CdAl<sub>4</sub>Sb<sub>4</sub>S (R3m) by a search for surface states (r2SCAN+rVV10) (remark: may differ on a face or cut of like energy) → calculated energy depth to which empty surface states extend into the bandgap 0.00 eV, calculated intrusion of filled surface bands into the bulk gap 0.00 eV, calculated energy range of the band gap covered by surface states 0.00 eV
dipotassium tetraborate (P-1) by r2SCAN meta-GGA → bulk modulus K 48 GPa